[HSE06] InGaSe₂ (P3m1), two-dimensional crystal, 2L (remark: doubtful): ionization potential = 6.14 eV
[rev-vdW-DF2] WMoSeTe3 (P3m1), neutral F interstitial, 24-atom cell, from the pure elements: ΔEf = -0.80 eV